Simulation summary

Compound & Space group & Functional & Remark & Shortest Ag–X distance (X any atom) [angstrom] \\
\hline
AgCuO$_2$ & C2/m, #12 & GGA-PBEsol & doubtful & 2.106 \\